DFT (r2SCAN) run on Hf2NbSi2 [P4/mbm], (301) surface finished: surface energy per unit area = 2.5 J/m2
DFT (r2SCAN) run on Ni₉Mn₂Li(112) surface [P4/mmm] finished: surface energy per unit area = 2.1 J/m2
DFT (r2SCAN) run on Bi₂Tl₃K₃(170) surface [Cmcm] (remark: perhaps lowered by a distortion) finished: surface energy per unit area = 0.2 J/m2
DFT (r2SCAN) run on IrRhCa₂O₆(101̄) surface [C2/m] finished: surface energy per unit area = 1.1 J/m2
DFT (r2SCAN) run on CuMg2InSe4 [Pmn21], (010) surface finished: surface energy per unit area = 0.4 J/m2
DFT (r2SCAN) run on Na2CaP4O12 [P4/nbm], (211) surface (remark: perhaps lowered by a distortion) finished: surface energy per unit area = 0.8 J/m2
DFT (r2SCAN) run on ZnPt₄Sr₂Si₃(100) surface [P4̄m2] finished: surface energy per unit area = 1.0 J/m2
DFT (r2SCAN) run on InZr₃C₄(221) surface [Pm3̄m] finished: surface energy per unit area = 1.2 J/m2